Computed values

According to r2SCAN, Fe4Ir (space group I4/m) has an average volume per atom of 12.4 Å^3/atom.